At the r2SCAN level, Sm3Ga [Pm-3m, #221] (remark: metallic, and in good metals electrons carry most of the heat) shows an electronic thermal conductivity by Wiedemann Franz at 300 K of 7.1 W/(m K), a bulk over shear modulus of 1.77, a longitudinal sound speed of 3.30 km/s, a transverse sound speed of 1.87 km/s, a mean sound speed of 2.08 km/s, a Debye temperature of 206 K and a minimum lattice thermal conductivity of 0.43 W/(m K).
At the r2SCAN level, Ti2VC3 [Immm, #71] (remark: metallic, and in good metals electrons carry most of the heat) shows an electronic thermal conductivity by Wiedemann Franz at 300 K of 26 W/(m K), a bulk over shear modulus of 1.35, a longitudinal sound speed of 10.4 km/s, a transverse sound speed of 6.34 km/s, a mean sound speed of 7.00 km/s, a Debye temperature of 978 K and a minimum lattice thermal conductivity of 2.8 W/(m K).
According to r2SCAN, half-Heusler MnNiSb [F-43m, #216] (remark: metallic, and in good metals electrons carry most of the heat) has an electronic thermal conductivity by Wiedemann Franz at 300 K (PBEsol) of 80 W/(m K), a bulk over shear modulus of 1.97, a longitudinal sound speed of 4.93 km/s, a transverse sound speed of 2.71 km/s, a mean sound speed of 3.02 km/s, a Debye temperature of 350 K and a minimum lattice thermal conductivity of 0.87 W/(m K). In experiments on it, the Debye temperature is 312 K (bulk value, inelastic neutron scattering).
According to r2SCAN, BaHfAu2Ga2 [P-6m2] (remark: metallic, and in good metals electrons carry most of the heat) has an electronic thermal conductivity by Wiedemann Franz at 300 K of 13 W/(m K), a bulk over shear modulus of 2.08, a longitudinal sound speed of 3.61 km/s, a transverse sound speed of 1.96 km/s, a mean sound speed of 2.18 km/s, a Debye temperature of 229 K and a minimum lattice thermal conductivity of 0.52 W/(m K).
At the r2SCAN level, Fe5Ni4 [I4/mmm, #139] (remark: metallic, and in good metals electrons carry most of the heat) shows an electronic thermal conductivity by Wiedemann Franz at 300 K (PBEsol) of 240 W/(m K), a bulk over shear modulus of 2.65, a longitudinal sound speed of 5.86 km/s, a transverse sound speed of 2.94 km/s, a mean sound speed of 3.29 km/s, a Debye temperature of 437 K and a minimum lattice thermal conductivity of 1.3 W/(m K).
At the r2SCAN+rVV10 level, TaNbSe [P4/nmm] (remark: metallic, and in good metals electrons carry most of the heat) shows an electronic thermal conductivity by Wiedemann Franz at 300 K (r2SCAN) of 8.3 W/(m K), a bulk over shear modulus of 1.60, a longitudinal sound speed of 3.88 km/s, a transverse sound speed of 2.27 km/s, a mean sound speed of 2.51 km/s, a Debye temperature of 281 K and a minimum lattice thermal conductivity of 0.66 W/(m K).
At the r2SCAN level, TiNbZn2 [P4/mmm, #123] (remark: metallic, and in good metals electrons carry most of the heat) shows an electronic thermal conductivity by Wiedemann Franz at 300 K of 39 W/(m K), a bulk over shear modulus of 2.04, a longitudinal sound speed of 5.52 km/s, a transverse sound speed of 3.00 km/s, a mean sound speed of 3.35 km/s, a Debye temperature of 400 K and a minimum lattice thermal conductivity of 1.0 W/(m K).
At the r2SCAN level, TiTaAlC [P63mc, #186] (remark: metallic, and in good metals electrons carry most of the heat) shows an electronic thermal conductivity by Wiedemann Franz at 300 K of 47 W/(m K), a bulk over shear modulus of 1.33, a longitudinal sound speed of 6.70 km/s, a transverse sound speed of 4.11 km/s, a mean sound speed of 4.53 km/s, a Debye temperature of 560 K and a minimum lattice thermal conductivity of 1.4 W/(m K).
At the r2SCAN level, EuPdIn2 [Cmcm, #63] (remark: metallic, and in good metals electrons carry most of the heat) shows an electronic thermal conductivity by Wiedemann Franz at 300 K (PBEsol) of 37 W/(m K), a bulk over shear modulus of 2.30, a longitudinal sound speed of 3.41 km/s, a transverse sound speed of 1.79 km/s, a mean sound speed of 2.00 km/s, a Debye temperature of 207 K and a minimum lattice thermal conductivity of 0.47 W/(m K).
At the r2SCAN level, ScRu2P2 [I4/mmm] (remark: metallic, and in good metals electrons carry most of the heat) shows an electronic thermal conductivity by Wiedemann Franz at 300 K of 35 W/(m K), a bulk over shear modulus of 1.95, a longitudinal sound speed of 6.92 km/s, a transverse sound speed of 3.82 km/s, a mean sound speed of 4.25 km/s, a Debye temperature of 517 K and a minimum lattice thermal conductivity of 1.4 W/(m K).
According to r2SCAN, Nb3B2 [P4/mbm, #127] (remark: metallic, and in good metals electrons carry most of the heat) has an electronic thermal conductivity by Wiedemann Franz at 300 K of 83 W/(m K), a bulk over shear modulus of 1.40, a longitudinal sound speed of 7.81 km/s, a transverse sound speed of 4.73 km/s, a mean sound speed of 5.23 km/s, a Debye temperature of 667 K and a minimum lattice thermal conductivity of 1.8 W/(m K).
At the r2SCAN+rVV10 level, HgSb2 [P-3m1] (remark: metallic, and in good metals electrons carry most of the heat) shows an electronic thermal conductivity by Wiedemann Franz at 300 K (r2SCAN) of 21 W/(m K), a bulk over shear modulus of 1.93, a longitudinal sound speed of 2.54 km/s, a transverse sound speed of 1.41 km/s, a mean sound speed of 1.57 km/s, a Debye temperature of 153 K and a minimum lattice thermal conductivity of 0.32 W/(m K).
At the r2SCAN level, MgCoAl4 [Pmma, #51] (remark: metallic, and in good metals electrons carry most of the heat) shows an electronic thermal conductivity by Wiedemann Franz at 300 K (PBEsol) of 48 W/(m K), a bulk over shear modulus of 1.58, a longitudinal sound speed of 7.24 km/s, a transverse sound speed of 4.24 km/s, a mean sound speed of 4.70 km/s, a Debye temperature of 555 K and a minimum lattice thermal conductivity of 1.4 W/(m K).
At the r2SCAN level, Zr2CO [R-3m, #166] (remark: metallic, and in good metals electrons carry most of the heat) shows an electronic thermal conductivity by Wiedemann Franz at 300 K of 43 W/(m K), a bulk over shear modulus of 1.73, a longitudinal sound speed of 7.33 km/s, a transverse sound speed of 4.19 km/s, a mean sound speed of 4.65 km/s, a Debye temperature of 594 K and a minimum lattice thermal conductivity of 1.6 W/(m K).
At the r2SCAN level, Hf [P63/mmc] (remark: metallic, and in good metals electrons carry most of the heat) shows an electronic thermal conductivity by Wiedemann Franz at 300 K of 14 W/(m K), a bulk over shear modulus of 1.93, a longitudinal sound speed of 3.68 km/s, a transverse sound speed of 2.04 km/s, a mean sound speed of 2.27 km/s, a Debye temperature of 240 K and a minimum lattice thermal conductivity of 0.54 W/(m K). As measured, Hf (hcp, P63/mmc) has a longitudinal speed of sound of 3671 m/s, or 3.671 km/s (293 K) and a transverse speed of sound of 2000 m/s. As measured, Hf (phase not stated) has a Debye temperature of 252 K (low-temperature limit, approximate).
At the r2SCAN level, Zr3In [Pm-3n, #223] (remark: metallic, and in good metals electrons carry most of the heat) shows an electronic thermal conductivity by Wiedemann Franz at 300 K of 12 W/(m K), a bulk over shear modulus of 1.88, a longitudinal sound speed of 4.91 km/s, a transverse sound speed of 2.74 km/s, a mean sound speed of 3.05 km/s, a Debye temperature of 322 K and a minimum lattice thermal conductivity of 0.73 W/(m K).